DFT results

orthorhombic Ca1 O4 Sc2 (space group Cmcm) by r2SCAN meta-GGA → mean Bader basin volume (Ca) 11.2 Å³, mean Bader basin volume (Sc) 8.4 Å³, mean Bader basin volume (O) 13.7 Å³
monoclinic C22H18O6 (space group C2) by r2SCAN+rVV10 → electron mass (along b) 9.8 m_e, electron mass (along c) 11 m_e
tetragonal Cd1 O8 Th1 V2 (space group I-4m2) by r2SCAN + SOC → valence spin splitting 0.00 meV, conduction spin splitting 0.00 meV
Cs3La2AcS6 (space group C2/m) by r2SCAN+rVV10 → nearest neighbours (La–S) 2.92 Å, nearest neighbours (Ac–S) 3.00 Å, nearest neighbours (Cs–S) 3.50 Å
orthorhombic Ag1 Ca1 Mg2 (space group Cmcm) by r2SCAN meta-GGA → energy of formation -0.21 eV per atom
La3FeGaS7 (space group P63) by r2SCAN meta-GGA → electron mass (along c) 2.4 m_e
rhombohedral Ba2 Hf1 S6 Ta1 (space group R-3m) by r2SCAN meta-GGA → colour CIELAB (L*) 63, colour CIELAB (a*) -5, colour CIELAB (b*) 1, colour CIELAB (C*) 5
Mg5GaAl2 (space group Cmcm) by r2SCAN meta-GGA → interband ε2 (3 eV) 4.9, interband ε2 (5 eV) 1.0